Computed values

Within DFT (r2SCAN), Al3 Bi1 In1 P3 (P3m1) (at 3 GPa) (remark: without LO-TO splitting) is found to have a highest-frequency Γ mode without LO–TO splitting of 455 cm⁻¹.
Br2 Cl2 Hf1 (P2/c) was studied in HSE06+D3, where its calculated band-gap energy equals 4.61 eV.